## Y4SbPSe2 (space group #10)
r2SCAN+rVV10 results
absorptive part of the interband relative permittivity at 3 eV: 7.1
absorptive part of the interband relative permittivity at 5 eV: 7.6

## C4H4Br2CuN8O6 (space group P21/c)
r2SCAN+rVV10 results
bulk modulus B: 32 GPa

## Sn(OH)Br (space group #12)
r2SCAN+rVV10 results
V/N: 18.4 Å³ per atom

## Li2La2Ge3 (lithium lanthanum germanide) (space group #63)
DFT-r2SCAN results
real part of the dielectric function at 633 nm: 11
imaginary part of the relative permittivity at 633 nm: 17

## Ho3GaO6 (holmium gallium oxide) (space group #36)
r2SCAN shifted to the HSE06 gap results
n (E ∥ a, λ = 589 nm): 1.93
n (E ∥ b, λ = 589 nm): 1.93
refractive index for 589 nm light polarised parallel to the c-axis: 1.96

## BaAg8Al4 intermetallic (space group #139)
DFT-r2SCAN results
absorptive part of the interband relative permittivity at 0.5 eV: 49
absorptive part of the interband relative permittivity at 0.75 eV: 42
absorptive part of the interband relative permittivity at 1 eV: 34
absorptive part of the interband relative permittivity at 1.25 eV: 33
absorptive part of the interband relative permittivity at 1.5 eV: 25
absorptive part of the interband relative permittivity at 2 eV: 16

## Ti6NS2 (space group #12)
DFT-r2SCAN results
occupation n_3d per Ti atom: 2.9
occupied Ti 3d band center relative to the Fermi level: -1.82 eV
occupation n_2p per N atom: 4.2
occupied N 2p band center relative to the Fermi level: -5.30 eV
occupation n_3p per S atom: 4.5
occupied S 3p band center relative to the Fermi level: -6.29 eV

## Ag5AuF8 (silver gold fluoride) (space group #82)
DFT-r2SCAN results
in-plane electron effective mass m*ab: 5.6 m0
electron effective mass along c: 15 m0

## RbSnIO6 (space group #182)
r2SCAN shifted to the HSE06 gap results
direct optical absorption onset E_onset at 1 μm⁻¹: 5.01 eV
theoretical E_onset − Eg: 0.83 eV
direct optical absorption onset E_onset at 10 μm⁻¹: 5.30 eV
α at 589 nm (direct transitions only): 0.00 per μm
ideal solar conversion efficiency of a 0.5 micron thick PV cell without phonon-assisted absorption: 0.0 %

## CeNpO2Te (space group I4mm)
DFT-r2SCAN results
largest spin magnetic moment in an atom-centered sphere: 3.31 Bohr magnetons

## Rb2KAu3Bi2 intermetallic (space group #166)
r2SCAN+rVV10 shifted to the HSE06 gap results
theoretical E_onset − Eg: 0.32 eV
direct optical absorption onset E_onset at 10 μm⁻¹: 1.93 eV
α at 589 nm (direct transitions only): 34 per μm
ideal solar conversion efficiency of a 0.5 micron thick PV cell without phonon-assisted absorption: 22.4 %

## Mg14FeBi intermetallic (space group #187)
DFT-r2SCAN results
N(EF): 0.42 per eV per atom

## Mg5CrS6 (space group C2/m)
DFT-r2SCAN results
energy above the ground-state hull: 34 meV per atom
energy of cohesion: 3.99 eV per atom
theoretical density: 2.90 g/cm³

## RbCrVI6 (space group P312)
r2SCAN+U+rVV10 results
valence band effective density of states Nv at 300 K: 5.9e+20 cm⁻³
energy offset ΔE to the next same-spin valence band: 0.03 eV
separation of the valence-band edges of the two spin channels: 0.74 eV

## GaI2 (gallium(II) iodide) (space group #161)
r2SCAN+rVV10 results
closest Ga–I contact distance: 2.54 angstrom

## CsAgCu2Cl4 (cesium silver copper chloride) (space group #23)
r2SCAN+rVV10 shifted to the HSE06 gap results
n (E ∥ a, λ = 589 nm): 1.83
n (E ∥ b, λ = 589 nm): 1.80
refractive index for 589 nm light polarised parallel to the c-axis: 1.83

## La2CoPtC (space group P4/mmm)
DFT-r2SCAN results
magnetic moment per atom: 0.00 μ_B/atom

## Ba4Au3Bi (space group I4/mmm)
DFT-r2SCAN results
theoretical band gap Eg: 0.00 eV

## NiRh8 intermetallic (space group #139)
DFT-r2SCAN results
occupation n_3d per Ni atom: 8.7
occupied Ni 3d band center relative to the Fermi level: -2.13 eV
occupation n_4d per Rh atom: 8.1
occupied Rh 4d band center relative to the Fermi level: -3.16 eV

## Tl3BiNp2O9 (thallium bismuth neptunium oxide) (space group #164)
DFT-r2SCAN results
closest Np–O contact distance: 2.02 angstrom
closest Bi–O contact distance: 2.34 angstrom
closest Tl–O contact distance: 3.04 angstrom

## Ti3TaNb4 intermetallic (space group #71)
DFT-r2SCAN results
Js: 0.22 T
spin polarisation at the Fermi level: 12 %

## Ag2HfF8 (space group P-3m1)
DFT-r2SCAN results
dE_g/dP: 0.2 meV/GPa
theoretical band-gap deformation potential dE_g/d ln V: -0.02 eV
theoretical volume deformation potential of the minimum direct band gap: -0.01 eV
logarithmic derivative of the magnetic moment with respect to volume: 0.34
hydrostatic bulk modulus: 77.6 GPa

## Ni3Rh4 intermetallic (space group #71)
DFT-r2SCAN results
theoretical band gap Eg: 0.00 eV

## Sr2CuReO6 (strontium copper rhenium oxide) (space group #12)
r2SCAN shifted to the HSE06 gap results
theoretical E_onset − Eg: 0.00 eV
direct optical absorption onset E_onset at 10 μm⁻¹: 1.22 eV
α at 589 nm (direct transitions only): 11 per μm
ideal solar conversion efficiency of a 0.5 micron thick PV cell without phonon-assisted absorption: 31.4 %